Computed values

* a-HfO2 with an OH site density of 6.7 sites/nm², reaction O-H* + Hf(NMe2)4 → O-Hf(NMe2)3* + HNMe2 (Hf(NMe2)4 = tetrakis(dimethylamido)hafnium) at a full inhibitor layer of bis(dimethylamino)dimethylsilane (bound by SiMe2(NMe2)2 + H* → SiC4H12N* + C2H7N; 1.7 per nm²), simulation cell cross-section 1.19 nm²: optB88-vdW//r²SCAN+rVV10 (remark: not checked against measurements; includes a rearrangement of the surface; one patch of a glass that a learned potential made) energy change of reaction from isolated reactants to adsorbed products -1.29 eV, overall reaction energy, separated reactants to separated products -0.61 eV
* hafnon (HfSiO4), Cu_{i} diffusion, path: the lowest for long-range travel along one line, charge +2: PBEsol (remark: the supercell may bias an open shell's anisotropy; not checked against measurements) rate of change of the diffusion barrier with equibiaxial tensile strain in the (001) plane -21 meV/%, slope of the hopping barrier versus tensile strain for uniaxial loading along [100] -10 meV/%